Crystal, Case, Theory, Remark, Energy of formation for charge state -1 [eV]
F_i in a-InGaZnO4, "fluoride site at q = -1, bond lengths F–Ga 1.90 Å and F–Zn 2.07 Å, EF at the CBM, referenced to ½F2", HISS, a learned potential made the glass; not checked against measurements; one site in one model, -3.47